{"compound": "an O vacancy with added N near the interface of Al2O3 on GaN(0001)", "system": "1.1 Å into the amorphous Al2O3 from interface 2, the N face, (000-1), of GaN against Al2O3", "method": "r2SCAN", "remark": "one site in one model; one charge is only metastable; the same calculation in HSE06 missed its lab check", "thermodynamic charge transition level ε(+1/0) referenced to the GaN valence band maximum [eV]": -0.13}
{"compound": "missing nitrogen atom with 2 added hydrogen atoms near the GaN(0001)/Al2SiO5 interface", "system": "1.5 Å into the GaN from interface 1, the Ga face, (0001), of GaN against Al2SiO5", "method": "TASK", "remark": "one site in one model; a metastable level in HSE06; the defect moves or rebonds away from this site; includes a wider rearrangement of the stack; the same calculation in HSE06 missed its lab check", "thermodynamic charge transition level ε(+3/+2) referenced to the GaN valence band maximum [eV]": 2.08}